DFT results

We ran r2SCAN on AcAg2 (space group No. 191) and found that its absorption of a small sphere in water (400 to 700 nm) is 42 μm²/μm³ and its absorption of a small sphere in water (700 to 1350 nm) is 3.1 μm²/μm³.
When Mg30NiMnO32 (space group No. 123) is calculated with r²SCAN+U, the electron density of states mass is 12 m_e, the effective density of conduction states at 300 K is 1.1e+21 per cm³, the distance to the next conduction band of its spin is 0.00 eV, the distance to the conduction bottom of the other spin is 0.68 eV, the hole mass is 6.8 m_e and the hole density of states mass is 6.9 m_e.
We ran r2SCAN on Cs3NaW2O8 (space group P-3m1) and found that its electron effective mass is 5.40 electron masses.
We ran r2SCAN on Ti9C4O2 (space group No. 165) and found that its field gradient Vzz (O) is -0.64 ×10²¹ V/m², its field gradient's asymmetry (O) is 0.00, its quadrupole coupling size (O) is 0.398 MHz and its highest NQR line (O) is 0.119 MHz.
We ran r²SCAN+rVV10 on Rb2Tl2SnBr6 (space group No. 12) and found that its electrons per atom (filled shells, Rb 4p) is 6.0, its band centre from the valence band top (filled shells, Rb 4p) is -10.17 eV, its electrons per atom (filled shells, Tl 6s) is 2.0, its band centre from the valence band top (filled shells, Tl 6s) is -4.02 eV, its electrons per atom (filled shells, Tl 6p) is 0.8 and its electrons per atom (filled shells, Sn 5s) is 1.9.
When the 121Sb Mössbauer spectrum of HfSb (space group No. 63) is calculated with r2SCAN, the mean isomer shift against InSb is 1.20 mm/s.
When C6H6NO6PZn (space group No. 11) is calculated with r²SCAN+rVV10, the formation energy is -0.84 eV per atom.
We ran r²SCAN+rVV10 on PuHCl3 (space group No. 2) and found that its calculated band gap is 0.75 eV.
When Nb2Fe6B (space group No. 139) is calculated with r2SCAN, the nearest neighbours (Fe–B) is 1.96 Å and the nearest neighbours (Nb–Fe) is 2.61 Å.
We ran r2SCAN on BaNi5Sb2 (space group No. 71) and found that its mean Bader charge (Ba) is 1.17 e, its mean Bader charge (Ni) is -0.18 e and its mean Bader charge (Sb) is -0.13 e.
When Y4CoB14 (space group No. 128) is calculated with r2SCAN, the unscreened plasma energy of free electrons is 2.73 eV, the least unscreened plasma energy over polarisations is 2.59 eV, the lowest plasmon is 18.95 eV, the sunlight absorbed by an opaque piece is 52 %, the daylight through a 10 nm film is 38 % and the width of hyperbolic range is 0.00 eV.
We ran r2SCAN on BaTi4S8 (space group No. 166) and found that its states at the Fermi level per eV per atom of its element (Ba 5d) is 0.091, its states at the Fermi level per eV per atom of its element (Ti 3d) is 1.20 and its states at the Fermi level per eV per atom of its element (S 3p) is 0.10.
We ran r2SCAN on Ca2SnO4 (space group Pbam) and found that its hole mass (along b) is 2.2 m_e, its hole mass (along a) is 3.4 m_e and its hole mass (along c) is 4.2 m_e.
When Ca2MgRhO6 (space group No. 14) is calculated with r²SCAN shifted to the HSE06 gap, the refractive index at 589 nm (at 19° from b) is 4.11, the refractive index at 589 nm (at 18° from a) is 4.15 and the refractive index at 589 nm (nearly perpendicular to the ab plane) is 4.43.
We ran r2SCAN on Li3GaGeO5 (space group No. 33) and found that its bulk modulus is 84 GPa.
We ran r²SCAN+rVV10 on PbYGaCl6 (space group No. 102) and found that its quadrupole coupling size (Ga) is 2.24 MHz and its highest NQR line (Ga) is 1.22 MHz.
When La2SnTe (space group R-3m) is calculated with r²SCAN+rVV10, the formation energy is -1.42 eV per atom.
We ran r²SCAN+U on V4OF11 (space group No. 1) and found that its elastic constant (C11) is 67.9 GPa, its elastic constant (C12) is 38.6 GPa, its elastic constant (C13) is -36.9 GPa, its elastic constant (C22) is 112 GPa, its elastic constant (C23) is -9.0 GPa and its elastic constant (C33) is 152 GPa.
We ran r2SCAN on Sc5Mg2Pd2Pt (space group No. 127) and found that its interband ε2 (0.5 eV) is 83, its interband ε2 (0.75 eV) is 52, its interband ε2 (1 eV) is 33, its interband ε2 (1.25 eV) is 25, its interband ε2 (1.5 eV) is 22 and its interband ε2 (2 eV) is 18.
When Ba2Ag12Sb7 (space group No. 147) is calculated with r2SCAN, the formation energy is -0.22 eV per atom.
We ran r2SCAN on Ca2Rh5Sn4 (space group No. 69) and found that its absorption of a small sphere in water (400 to 700 nm) is 22 μm²/μm³ and its absorption of a small sphere in water (700 to 1350 nm) is 4.7 μm²/μm³.
We ran r2SCAN on AgBF4 (space group Cmcm) and found that its nearest neighbours (B–F) is 1.40 Å and its nearest neighbours (Ag–F) is 2.49 Å.
We ran r2SCAN on MgPd3Au2 (space group No. 65) and found that its nearest neighbours (Pd–Au) is 2.77 Å and its nearest neighbours (Mg–Pd) is 2.79 Å.
When Ca2ZrSe4 (space group Pbam) is calculated with r²SCAN+rVV10, the quadrupole coupling size (Zr) is 23.6 MHz and the highest NQR line (Zr) is 7.07 MHz.
We ran r2SCAN on Rb2BiPaO6 (space group No. 225) and found that its electrons per atom (filled shells, Rb 4p) is 5.9, its band centre from the valence band top (filled shells, Rb 4p) is -8.39 eV, its electrons per atom (filled shells, Bi 6s) is 1.1, its band centre from the valence band top (filled shells, Bi 6s) is -8.34 eV, its electrons per atom (filled shells, Bi 6p) is 1.1 and its band centre from the valence band top (filled shells, Bi 6p) is -3.62 eV.
We ran r2SCAN on Sc4MgIr2 (space group No. 166) and found that its calculated band gap is 0.00 eV.
When Mg3Ga2Br8 (space group No. 12) is calculated with r²SCAN+rVV10, the mean Bader basin volume (Mg) is 5.9 Å³, the mean Bader basin volume (Ga) is 25.7 Å³ and the mean Bader basin volume (Br) is 37.7 Å³.
We ran r²SCAN shifted to the HSE06 gap on CsLiGa2H8 (space group No. 148) and found that its refractive index at long wavelengths is 1.67, its electronic permittivity is 2.78, its refractive index at 589 nm is 1.70, its birefringence at long wavelengths is 0.011, its birefringence at 589 nm is 0.012 and its Abbe number is 31.
We ran r²SCAN+U on Mn3OF5 (space group C2/m) and found that its nearest neighbours (Mn–O) is 1.88 Å and its nearest neighbours (Mn–F) is 2.03 Å.
We ran r2SCAN on TaMo2Si6 (space group C222) and found that its reflectance (450 nm) is 51 %, its reflectance (550 nm) is 52 %, its reflectance (633 nm) is 52 % and its reflectance (650 nm) is 52 %.
When Mg2Au4Al3 (space group No. 64) is calculated with r2SCAN, the plasma frequency is 5.32 eV, the rms Fermi velocity is 8.28 ×10⁵ m/s, the resistivity times mean free path is 15.3 ×10⁻¹⁶ Ω m², the lowest plasma frequency is 4.73 eV, the highest plasma frequency is 6.04 eV and the resistivity times mean free path along best axis is 12.5 ×10⁻¹⁶ Ω m².
When CeSeF (space group No. 129) is calculated with r2SCAN, the volume is 20.1 Å³ per atom.